First-principles data

- tetragonal Nb-Ti-Rh compound Nb3TiRh2 [P4mm], keeping the Hf3TiRh2 lattice: r2SCAN density of states within about 0.2 eV of the Fermi energy 1.115 states/eV per atom
- Pt3Zn [I4/mmm]: PBEsol intrinsic resistivity at 300 K 34.0 μΩ-cm
- Hg5S4Te [I-4m2]: r2SCAN (remark: without LO-TO splitting) top zone-centre optical mode 256 1/cm
- tetragonal Rb2ZnGeS4 [I-42m]: r2SCAN electron effective mass 0.69 m_0